Calculations on tin replacing tantalum (Sn<sub>Ta</sub>) in cubic tantalum carbide (TaC) (Fm-3m, No. 225) (element-rich limits at μ<sub>i</sub> = μ<sub>i</sub>(pure element) or where a vacancy formation energy reaches zero, other compounds neglected) with RPBE on r²SCAN geometries (remark: not checked against measurements) yield a solution energy (Ta-rich, Sn from bulk Sn) of 4.69 eV and a solution energy (C-rich, Sn from bulk Sn) of 4.28 eV.
With r2SCAN, we obtain for chromium replacing titanium (Cr<sub>Ti</sub>) in cubic titanium nitride (TiN) (Fm-3m, No. 225) (element-rich limits at μ<sub>i</sub> = μ<sub>i</sub>(pure element) or where a vacancy formation energy reaches zero, other compounds neglected) (remark: not checked against measurements) a solution energy (Ti-rich, Cr from bulk Cr) of 1.58 eV and a solution energy (N-rich, Cr from bulk Cr) of -0.63 eV.
With r2SCAN, we obtain for an extra Au atom in organosilicate glass (SiCOH) with one methyl group to each Si (-1 charge state, Fermi level at the middle of the gap, averaged over supercells using the most stable site in each) (remark: not checked against measurements; the glass is a bond-switching model) a solution energy (against bulk Au) of 3.00 eV and a solution energy (against a free Au atom) of -0.43 eV.
Calculations on cadmium replacing carbon (Cd<sub>C</sub>) in cubic zirconium carbide (ZrC) (Fm-3m, No. 225) with r2SCAN (remark: not checked against measurements) yield a solution energy (against bulk Cd and diamond) of 5.18 eV.
Calculations on B trapped at a vacancy of Al in NbAl3 (I4/mmm) (the lowest of the inequivalent Al sites, B next to 4 Nb and 8 Al, including the vacancy's formation, B taken from B2H6 with release of H2, removed Al referred to the pure element) with RPBE on rescaled r²SCAN geometries (remark: not checked against measurements) yield a solution energy (without zero-point energy) of 1.96 eV and a solution energy (with zero-point energy from r2SCAN) of 1.58 eV.
With RPBE on rescaled r²SCAN geometries, we obtain for I trapped at a vacancy of Ni in NiAl (Pm-3m) (I next to 8 Al and 6 Ni, including the vacancy's formation, I taken from I2 gas, removed Ni referred to the pure element) (remark: not checked against measurements) a solution energy (without zero-point energy) of 6.37 eV and a solution energy (with zero-point energy from r2SCAN) of 6.39 eV.
With RPBE on rescaled r²SCAN geometries, we obtain for one C atom captured by the N monovacancy in tetragonal TiAlN<sub>2</sub> (I4<sub>1</sub>/amd, No. 141) (C in a N vacancy surrounded by 3 Al and 3 Ti, vacancy creation included, C supplied by CH<sub>4</sub> decomposition to H<sub>2</sub>, removed N to pure N) (remark: not checked against measurements) a solution energy (without zero-point energy) of 3.00 eV and a solution energy (with zero-point energy from r2SCAN) of 2.48 eV.
With optB86b-vdW on r²SCAN geometries, we obtain for bismuth replacing boron (Bi<sub>B</sub>) in hexagonal titanium diboride (TiB<sub>2</sub>) (P6/mmm, No. 191) (remark: not checked against measurements; may not be converged with the cell's size) a solution energy (against bulk Bi and bulk B) of 11.96 eV.
With PBEsol on r²SCAN geometries, we obtain for hafnium replacing tungsten (Hf<sub>W</sub>) in tetragonal ditungsten nitride (W<sub>2</sub>N) (I4<sub>1</sub>/amd, No. 141) (remark: not checked against measurements; the host's order may not be its lowest) a solution energy (against bulk Hf and bulk W) of -2.20 eV.
Calculations on vanadium replacing tantalum in tetragonal TiTaN<sub>2</sub> (I4<sub>1</sub>/amd, No. 141) (alloy with ordered site occupancies) with optB86b-vdW on r²SCAN geometries (remark: not checked against measurements) yield a solution energy (against bulk V and bulk Ta) of 0.03 eV.
With PBEsol on r²SCAN geometries, we obtain for a single interstitial Li atom in a-Ti<sub>38</sub>B<sub>25</sub>N<sub>37</sub> (initial guess: largest voids, structure relaxed, mean across sites) (remark: not checked against measurements; a learned potential made the glass) a solution energy (against bulk Li) of -0.95 eV.
With optB86b-vdW on r²SCAN geometries, we obtain for rhodium replacing iridium (Rh<sub>Ir</sub>) in tetragonal iridium oxide (IrO<sub>2</sub>) (P4<sub>2</sub>/mnm, No. 136) (element-rich limits at μ<sub>i</sub> = μ<sub>i</sub>(pure element) or where a vacancy formation energy reaches zero, other compounds neglected) (remark: not checked against measurements) a solution energy (Ir-rich, Rh from bulk Rh) of -0.20 eV and a solution energy (O-rich, Rh from bulk Rh) of -3.04 eV.
Calculations on an interstitial oxygen atom (O<sub>i</sub>) in cubic tungsten mononitride (WN) (Pm-3m, No. 221) (most stable site, O replaces N and kicks it off its lattice site, O bonded to 4 W, displaced N off-lattice, O from H<sub>2</sub>O releasing H<sub>2</sub>) with r²SCAN+rVV10 on rescaled r²SCAN geometries (remark: not checked against measurements; the lowest interstitial has a host atom off its site, which may take a high barrier to reach; in the undisturbed crystal it would dissolve less, bind to vacancies much more strongly and perhaps move faster) yield a solution energy (without zero-point energy) of 0.22 eV and a solution energy (with zero-point energy from r2SCAN) of 0.00 eV.
Calculations on rhenium replacing tantalum (Re<sub>Ta</sub>) in hexagonal tantalum diboride (TaB<sub>2</sub>) (P6/mmm, No. 191) with optB86b-vdW on r²SCAN geometries (remark: not checked against measurements) yield a solution energy (against bulk Re and bulk Ta) of 2.66 eV.
With r2SCAN, we obtain for an interstitial chlorine atom (Cl<sub>i</sub>) in hexagonal Ti<sub>2</sub>AlC (P6<sub>3</sub>/mmc, No. 194) (most favorable position, Cl surrounded by 2 Ti and 3 Al atoms, supplied by HCl decomposition with H<sub>2</sub> evolution) (remark: not checked against measurements) a solution energy (without zero-point energy) of 1.69 eV and a solution energy (with zero-point energy) of 1.69 eV.
With r²SCAN+rVV10, we obtain for one Kr atom in amorphous ZrSiO4 (at one cell's lowest site, centred 2.76 Å from the nearest atom of the undisturbed glass, closest contact Kr to O 3.09 Å) (remark: not checked against measurements; a learned potential made the glass; bonds of the glass change) a solution energy (from the free gas, negative if bound) of -0.05 eV and a zero-point correction to the solution energy of 0.01 eV.
Calculations on potassium at a substitutional site (K<sub>Hf</sub>) in hexagonal hafnium (Hf) (P6<sub>3</sub>/mmc, No. 194) with PBEsol on r²SCAN geometries (remark: not checked against measurements) yield a solution energy (against bulk K) of 3.64 eV.
Calculations on indium replacing molybdenum (In<sub>Mo</sub>) in hexagonal molybdenum monocarbide (MoC) (P-6m2, No. 187) with RPBE on r²SCAN geometries (remark: not checked against measurements) yield a solution energy (against bulk In and bulk Mo) of 5.24 eV.
Calculations on Mg on Zr's site in ZrSi2 (Cmcm) with optB86b-vdW on r²SCAN geometries (remark: not checked against measurements) yield a solution energy (against bulk Mg and bulk Zr) of 2.76 eV.
With r2SCAN, we obtain for an interstitial osmium atom (Os<sub>i</sub>) in cubic titanium carbide (TiC) (Fm-3m, No. 225) (remark: not checked against measurements) a solution energy (against bulk Os) of 8.94 eV.
Calculations on a single interstitial W atom in a-HfAl<sub>2</sub>O<sub>5</sub> (+5 charge state, Fermi level at the middle of the gap, averaged over supercells using the most stable site in each) with PBEsol on r²SCAN geometries (remark: not checked against measurements; a learned potential made the glass) yield a solution energy (against bulk W) of 3.05 eV and a solution energy (against a free W atom) of -6.10 eV.
With r2SCAN, we obtain for one S atom captured by the Si monovacancy in cubic trimolybdenum silicide (Mo<sub>3</sub>Si) (Pm-3n, No. 223) (S coordinated by 12 Mo, vacancy formation energy included, S from H<sub>2</sub>S releasing H<sub>2</sub>, removed Si referenced to elemental Si) (remark: not checked against measurements) a solution energy (without zero-point energy) of 2.74 eV and a solution energy (with zero-point energy) of 2.64 eV.
With PBE0-D3(BJ) on r²SCAN+rVV10 geometries, we obtain for one NH3 molecule in amorphous-phase GeSe<sub>2</sub> (lowest-energy site in one cell, centered 2.79 Å from the nearest atom of the pristine glass, shortest contact N–Ge 1.99 Å) (remark: not checked against measurements; a learned potential made the glass; bonds of the glass change) a solution energy (from the free gas, negative if bound) of -1.22 eV.
Calculations on an extra Ru atom in amorphous La2O3 (charge +4, Fermi level at mid-gap, mean over cells' lowest sites) with PBEsol on r²SCAN geometries (remark: not checked against measurements; a learned potential made the glass; the glass settled further in some cells; this method may prefer other sites) yield a solution energy (against bulk Ru) of 2.41 eV.
With PBEsol on r²SCAN geometries, we obtain for Hf on Mo's site in MoSi2 (I4/mmm) (remark: not checked against measurements; may not be converged with the cell's size) a solution energy (against bulk Hf and bulk Mo) of 1.06 eV.
With RPBE on r²SCAN geometries, we obtain for interstitial Sn in NbC (Fm-3m) (remark: not checked against measurements; the ideal crystal is unstable in this method; it pushes an atom of C off its site) a solution energy (against bulk Sn) of 11.02 eV.
With PBEsol on r²SCAN geometries, we obtain for an interstitial gold atom (Au<sub>i</sub>) in hexagonal vanadium nitride (VN) (P-6m2, No. 187) (remark: not checked against measurements; it pushes an atom of V off its site) a solution energy (against bulk Au) of 15.70 eV.
Calculations on interstitial Cr in Ni3Si (Pm-3m) with RPBE on r²SCAN geometries (remark: not checked against measurements; it pushes an atom of Ni off its site) yield a solution energy (against bulk Cr) of 3.78 eV.
Calculations on interstitial B in V (Im-3m) (most stable site, B next to 6 V, B taken from B2H6 with release of H2) with PBEsol on rescaled r²SCAN geometries (remark: the same calculation in r2SCAN missed its lab check on heats of solution; run without spin, though r2SCAN would give the crystal moments) yield a solution energy (without zero-point energy) of 0.25 eV and a solution energy (with zero-point energy from r2SCAN) of -0.07 eV.
Calculations on niobium replacing rhodium (Nb<sub>Rh</sub>) in orthorhombic rhodium silicide (RhSi) (Pnma, No. 62) (element-rich limits at μ<sub>i</sub> = μ<sub>i</sub>(pure element) or where a vacancy formation energy reaches zero, other compounds neglected) with PBEsol on r²SCAN geometries (remark: not checked against measurements; may not be converged with the cell's size) yield a solution energy (Rh-rich, Nb from bulk Nb) of 1.98 eV and a solution energy (Si-rich, Nb from bulk Nb) of 0.21 eV.
With PBEsol on r²SCAN geometries, we obtain for a single interstitial Ir atom in a-Nb<sub>2</sub>O<sub>5</sub> (-1 charge state, Fermi level at the middle of the gap, averaged over supercells using the most stable site in each) (remark: not checked against measurements; a learned potential made the glass; the glass settled further in some cells) a solution energy (against bulk Ir) of 3.79 eV and a solution energy (against a free Ir atom) of -4.58 eV.
Calculations on an interstitial palladium atom (Pd<sub>i</sub>) in trigonal divanadium nitride (V<sub>2</sub>N) (P-31m, No. 162) with RPBE on r²SCAN geometries (remark: not checked against measurements) yield a solution energy (against bulk Pd) of 4.92 eV.